Task: estimate the WC result for orthorhombic tridymite (SiO₂) [No. 20] (+2% strain along [100], no Poisson relaxation) (remark: doubtful).
Answer: hole mass (harmonic mean over directions) 2.442 m_e